First-principles data

- HfO2 (Pca21), C on O's site next to Ta on Hf's site, in its lowest form at each charge: HSE06 hybrid DFT (remark: not checked against measurements) lowest principal value of the elastic dipole (positive if it expands the crystal) (charge +3, Fermi level at the valence band top) -0.6 eV, middle principal value of the elastic dipole (positive if it expands the crystal) (charge +3, Fermi level at the valence band top) 7.4 eV, highest principal value of the elastic dipole (positive if it expands the crystal) (charge +3, Fermi level at the valence band top) 11.6 eV
- zinc-blende gallium arsenide (F-43m), defect pair of a Zn atom occupying a Ga lattice site and a Ga-on-As antisite defect, in its lowest form at each charge: DD-r2SCAN lowest principal value of the elastic dipole (positive if it expands the crystal) (charge 0) -1.7 eV, middle principal value of the elastic dipole (positive if it expands the crystal) (charge 0) 3.0 eV, highest principal value of the elastic dipole (positive if it expands the crystal) (charge 0) 8.2 eV
- diamond cubic Si (Fd-3m), Ga on Si's site next to interstitial Ni, in its lowest form at each charge: HSE06 hybrid DFT lowest principal value of the elastic dipole (positive if it expands the crystal) (charge 0) 3.5 eV, middle principal value of the elastic dipole (positive if it expands the crystal) (charge 0) 6.7 eV, highest principal value of the elastic dipole (positive if it expands the crystal) (charge 0) 8.9 eV
- cubic scandium oxide, defect pair of a vacancy on the Sc sublattice and a Ge atom occupying a Sc lattice site, in the lowest form on its migration path: HSE06 hybrid DFT (remark: a rival form or path lies close; not checked against measurements) lowest principal value of the elastic dipole (positive if it expands the crystal) (charge -2, Fermi level at the valence band top) -0.3 eV, middle principal value of the elastic dipole (positive if it expands the crystal) (charge -2, Fermi level at the valence band top) 1.2 eV, highest principal value of the elastic dipole (positive if it expands the crystal) (charge -2, Fermi level at the valence band top) 5.3 eV
- monoclinic zirconia (P21/c), defect pair of a Ti atom occupying a Zr lattice site and a F atom occupying an O lattice site, in its lowest form at each charge: r2SCAN meta-GGA (remark: the supercell may bias an open shell's anisotropy; not checked against measurements) lowest principal value of the elastic dipole (positive if it expands the crystal) (charge 0) -7.4 eV, middle principal value of the elastic dipole (positive if it expands the crystal) (charge 0) -4.9 eV, highest principal value of the elastic dipole (positive if it expands the crystal) (charge 0) -1.8 eV
- alpha-alumina, defect pair of a Ca atom occupying an Al lattice site and a Ca atom occupying an Al lattice site, in its lowest form at each charge: DD-r2SCAN (remark: the pair may not be bound; not checked against measurements) lowest principal value of the elastic dipole (positive if it expands the crystal) (charge -2, Fermi level at the valence band top) 19.9 eV, middle principal value of the elastic dipole (positive if it expands the crystal) (charge -2, Fermi level at the valence band top) 54.4 eV, highest principal value of the elastic dipole (positive if it expands the crystal) (charge -2, Fermi level at the valence band top) 58.0 eV
- 3C-SiC (F-43m), Sn on Si's site next to a vacancy of Si, in the lowest form on its migration path: GGA-PBEsol (remark: not checked against measurements) lowest principal value of the elastic dipole (positive if it expands the crystal) (charge +1, Fermi level at the valence band top) -17.1 eV, middle principal value of the elastic dipole (positive if it expands the crystal) (charge +1, Fermi level at the valence band top) -6.7 eV, highest principal value of the elastic dipole (positive if it expands the crystal) (charge +1, Fermi level at the valence band top) 13.7 eV
- wurtzite aluminum nitride, defect pair of a vacancy on the Al sublattice and a Be atom occupying an Al lattice site, in its lowest form at each charge: DD-r2SCAN (remark: the spin is unsure; not checked against measurements) lowest principal value of the elastic dipole (positive if it expands the crystal) (charge -1, Fermi level at the valence band top) -6.3 eV, middle principal value of the elastic dipole (positive if it expands the crystal) (charge -1, Fermi level at the valence band top) 2.8 eV, highest principal value of the elastic dipole (positive if it expands the crystal) (charge -1, Fermi level at the valence band top) 5.7 eV